## 4H-SiC (space group P63mc), Mn on Si's site, 4H polytype, charge -1, spin 2, on the quasi-cubic site of Si, about Cs symmetry
HSE06 results
N↑ − N↓ summed over all C atoms: -0.07 electrons
N↑ − N↓ summed over all Mn atoms: 3.85 electrons
N↑ − N↓ summed over all Si atoms: 0.21 electrons